Simulation summary

Ba-Ag-In compound BaAg₂In₂ (space group P4/nmm); PET-OMAD-S (machine-learned potential) (remark: without LO-TO splitting); ω_max(Γ) 148 1/cm
Mg-Ni-Sn compound MgNiSn₂ (space group Cmmm); MACE-MPA-0 (machine-learned potential) (remark: without LO-TO splitting); ω_max(Γ) 251 1/cm
Fe-Ni-Al compound FeNi₄Al (space group C2/m); PBEsol (remark: without LO-TO splitting); ω_max(Γ) 354 1/cm
Nb-Mn-Pd compound Nb₂MnPd (space group P4/mmm); PET-OMat-S (machine-learned potential) (remark: without LO-TO splitting); ω_max(Γ) 216 1/cm
HfTaSi (hafnium tantalum silicide) (space group P4/nmm); PET-MAD-S 1.6 (machine-learned potential) (remark: without LO-TO splitting); ω_max(Γ) 353 1/cm
Zr₃Cr₂N₅ (zirconium chromium nitride) (space group C2/m); PBEsol (remark: without LO-TO splitting); ω_max(Γ) 625 1/cm
Zr-Co-Pd compound Zr₄CoPd (space group P4/mcc); PET-OMat-S (machine-learned potential) (remark: without LO-TO splitting); ω_max(Γ) 220 1/cm
Y3Au2Ge4 (space group C2/m); PET-OMat-S (machine-learned potential) (remark: without LO-TO splitting); ω_max(Γ) 236 1/cm
NiB₄ (nickel boride) (space group R3̄m); PBEsol (remark: without LO-TO splitting); ω_max(Γ) 957 1/cm
ZrTi2In5 (space group I4/mmm); PBEsol (remark: without LO-TO splitting); ω_max(Γ) 256 1/cm
Mg8Ag6Sn (space group R-3); MACE-MPA-0 (machine-learned potential) (remark: without LO-TO splitting); ω_max(Γ) 244 1/cm
Ca₃Cu₂O₅ (calcium copper oxide) (space group Immm); PBEsol (remark: without LO-TO splitting); ω_max(Γ) 636 1/cm
VSnS4 (space group Imma); PBEsol (remark: without LO-TO splitting); ω_max(Γ) 346 1/cm
Ni-Au compound NiAu₈ (space group I4/mmm); MACE-MPA-0 (machine-learned potential) (remark: without LO-TO splitting); ω_max(Γ) 132 1/cm
PbCd₂ZnSe₄ (lead cadmium zinc selenide) (space group Cm); PET-MAD-S 1.6 (machine-learned potential) (remark: without LO-TO splitting); ω_max(Γ) 216 1/cm
CoAl₂TeO₈ (space group Cmmm); PBEsol (remark: without LO-TO splitting); ω_max(Γ) 806 1/cm